{"formula": "KFeI4", "sg": "P-1, No. 2", "xc": "r2SCAN+rVV10", "theoretical least direct gap [eV]": 1.47}